Computed values

r²SCAN + a Boltzmann-Landauer line model gives a polycrystalline fcc Al interconnect line with a 2 nm nonconducting liner (trench twice as deep as wide, 295 K, diffuse walls, grains as long as the conductor is wide) (remark: not checked against measurements; some of the line model's inputs missed their lab checks) a line resistance (10 nm trench width) of 1320 Ω/μm, a line resistance (15 nm trench width) of 290 Ω/μm, a line resistance (20 nm trench width) of 113 Ω/μm and a line resistance (50 nm trench width) of 8.37 Ω/μm.
LAK + a Boltzmann-Landauer line model gives a polycrystalline fcc Ag interconnect line with a 0.5 nm nonconducting liner (trench twice as deep as wide, 295 K, diffuse walls, grains as long as the conductor is wide) (remark: not checked against measurements; some of the line model's inputs missed their lab checks; the grain boundaries' resistance may not be converged; the grain boundaries' resistance may depend on the cell) a line resistance (8 nm trench width) of 1240 Ω/μm, a line resistance (10 nm trench width) of 625 Ω/μm, a line resistance (15 nm trench width) of 190 Ω/μm, a line resistance (20 nm trench width) of 84.4 Ω/μm and a line resistance (50 nm trench width) of 7.54 Ω/μm.
PBEsol + a Boltzmann-Landauer line model gives a polycrystalline fcc Rh metallization line with a 1 nm insulating liner (trench twice as deep as wide, 295 K, diffuse walls, grain length three times the conductor's width) (remark: not checked against measurements; some of the line model's inputs missed their lab checks) a line resistance (12 nm trench width) of 334 Ω/μm.
PBEsol + a Boltzmann-Landauer line model predicts that a polycrystalline θ-CuAl2 interconnect line with a 1 nm nonconducting liner (trench twice as deep as wide, 295 K, diffuse walls, grain length three times the conductor's width) (remark: not checked against measurements; some of the line model's inputs missed their lab checks; the grain boundaries' resistance may not be converged) has a line resistance (12 nm trench width) of 571 Ω/μm.
r²SCAN + a Boltzmann-Landauer line model predicts that a polycrystalline C11b MoSi2 interconnect line with a 1 nm nonconducting liner (trench twice as deep as wide, 295 K, diffuse walls, no grain boundaries) (remark: not checked against measurements; some of the line model's inputs missed their lab checks) has a line resistance (12 nm trench width) of 2590 Ω/μm.
PBEsol + a Boltzmann-Landauer line model predicts that a polycrystalline fcc Cu metallization line with a 2 nm insulating liner (aspect ratio of 2, T = 295 K, totally diffuse walls, grain length matching line width) (remark: not checked against measurements; some of the line model's inputs missed their lab checks; the grain boundaries' resistance may not be converged; the grain boundaries' resistance may depend on the cell) has a line resistance (10 nm trench width) of 1070 Ω/μm, a line resistance (15 nm trench width) of 236 Ω/μm, a line resistance (20 nm trench width) of 91.6 Ω/μm and a line resistance (50 nm trench width) of 6.64 Ω/μm.
PBEsol + a Boltzmann-Landauer line model predicts that a polycrystalline C54 TiSi2 interconnect line with a 0.5 nm nonconducting liner (aspect ratio of 2, T = 295 K, totally diffuse walls, grain length matching line width) (remark: not checked against measurements; some of the line model's inputs missed their lab checks) has a line resistance (8 nm trench width) of 4860 Ω/μm, a line resistance (10 nm trench width) of 2470 Ω/μm, a line resistance (15 nm trench width) of 767 Ω/μm, a line resistance (20 nm trench width) of 348 Ω/μm and a line resistance (50 nm trench width) of 33.9 Ω/μm.
PBEsol + a Boltzmann-Landauer line model predicts that a polycrystalline fcc Au metallization line with a 2 nm insulating liner (aspect ratio of 2, T = 295 K, totally diffuse walls, grain length matching line width) (remark: not checked against measurements; some of the line model's inputs missed their lab checks; the grain boundaries' resistance may not be converged; the grain boundaries' resistance may depend on the cell) has a line resistance (10 nm trench width) of 1420 Ω/μm, a line resistance (15 nm trench width) of 317 Ω/μm, a line resistance (20 nm trench width) of 124 Ω/μm and a line resistance (50 nm trench width) of 9.18 Ω/μm.
PBEsol + a Boltzmann-Landauer line model predicts that a polycrystalline RuAl (CsCl prototype) BEOL interconnect line with a 2 nm non-conducting liner (aspect ratio of 2, T = 295 K, totally diffuse walls, grain length matching line width) (remark: not checked against measurements; some of the line model's inputs missed their lab checks; the grain boundaries' resistance may not be converged; a grain boundary is taken without spin, though a magnetic state lies lower; another form of a grain boundary would change it) has a line resistance (10 nm trench width) of 3340 Ω/μm, a line resistance (15 nm trench width) of 737 Ω/μm, a line resistance (20 nm trench width) of 290 Ω/μm and a line resistance (50 nm trench width) of 22.8 Ω/μm.
r²SCAN + a Boltzmann-Landauer line model predicts that a polycrystalline fluorite CoSi2 interconnect line with a 1 nm nonconducting liner (trench twice as deep as wide, 295 K, diffuse walls, grain length a third of the conductor's width) (remark: not checked against measurements; some of the line model's inputs missed their lab checks; the grain boundaries' resistance may not be converged; a grain boundary is taken without spin, though a magnetic state lies lower; the grain boundaries' resistance may depend on the cell) has a line resistance (12 nm trench width) of 3720 Ω/μm.
PBEsol + a Boltzmann-Landauer line model predicts that a polycrystalline fcc Ir metallization line with a 1 nm insulating liner (trench twice as deep as wide, 295 K, diffuse walls, grain length three times the conductor's width) (remark: not checked against measurements; some of the line model's inputs missed their lab checks) has a line resistance (12 nm trench width) of 379 Ω/μm.
PBEsol + a Boltzmann-Landauer line model gives a polycrystalline bcc Mo interconnect line with a 1 nm nonconducting liner (aspect ratio of 2, T = 295 K, totally diffuse walls, grain length matching line width) (remark: not checked against measurements; some of the line model's inputs missed their lab checks; the grain boundaries' resistance may not be converged) a line resistance (8 nm trench width) of 2980 Ω/μm, a line resistance (10 nm trench width) of 1410 Ω/μm, a line resistance (15 nm trench width) of 404 Ω/μm, a line resistance (20 nm trench width) of 177 Ω/μm, a line resistance (50 nm trench width) of 16.6 Ω/μm and a line resistance (12 nm trench width) of 793 Ω/μm.